First-principles data

Within HSE06 + transition-state theory with a kT/h prefactor, a Si dangling bond (backed by three O) near the interface of SiO2 on Si0.75Ge0.25(001) strained to Si (3.6 Å into the amorphous SiO2 from interface 2, total charge 0, reaction: Si-Cl + H2O → Si-OH + HCl) (remark: one path at one site in one model; the reactants have a lower arrangement; not checked against measurements) is found to have a log10(kf/s⁻¹) with zero-point energy correction at 125 °C of -0.9 and a log10(kf/s⁻¹) with zero-point energy correction at 400 °C of 5.0. A Si dangling bond (backed by three Si, a model of the Pb1 centre) near the interface of Si(001)/SiO2 interface, model 3 (1.0 Å into the Si from interface 1, total charge 0, reaction: Si• + H2 → Si-H + H) was studied in LC-ωPBE + transition-state theory with a kT/h prefactor (remark: one path at one site in one model; the same calculation in HSE06 missed its lab check), where its log10(kf/s⁻¹) with zero-point energy correction at 125 °C equals -0.5, its log10(kf/s⁻¹) with zero-point energy correction at 400 °C equals 5.2, its log10 of the ZPE-corrected reverse rate constant in s⁻¹ at 125 °C equals 10.4 and its log10 of the ZPE-corrected reverse rate constant in s⁻¹ at 400 °C equals 11.7. an undercoordinated C atom with three Si neighbours near the interface of 4H-SiC/SiO2 on the polar faces of the 4H-SiC (0.8 Å into the 4H-SiC from interface 2, the C face, (000-1), of 4H-SiC against SiO2, total charge 0, reaction: C-H + H′2 → C-H′ + HH′) was studied in r²SCAN+rVV10 + transition-state theory with a kT/h prefactor (remark: one path at one site in one model; the same calculation in HSE06 missed its lab check), where its log10(kf/s⁻¹) with zero-point energy correction at 125 °C equals -30.8, its log10(kf/s⁻¹) with zero-point energy correction at 400 °C equals -12.7, its log10 of the ZPE-corrected reverse rate constant in s⁻¹ at 125 °C equals -29.9 and its log10 of the ZPE-corrected reverse rate constant in s⁻¹ at 400 °C equals -12.2. Within LC-ωPBE + transition-state theory with a kT/h prefactor, three-coordinated Si defect (2 × Si, 1 × O neighbors) near the interface of Si(001) with a SiO2/HfO2 stack, SiO2 next to the Si (0.6 Å into the Si from interface 1, the upper (001) face of Si against SiO2, total charge 0, reaction: Si• + H2S → Si-SH + H) (remark: one path at one site in one model; the released atom ends up bonded, not free; more than one step, with one saddle converged; not checked against measurements) is found to have a log10(kf/s⁻¹) with zero-point energy correction at 125 °C of 7.8, a log10(kf/s⁻¹) with zero-point energy correction at 400 °C of 10.1, a log10 of the ZPE-corrected reverse rate constant in s⁻¹ at 125 °C of -6.2 and a log10 of the ZPE-corrected reverse rate constant in s⁻¹ at 400 °C of 1.9.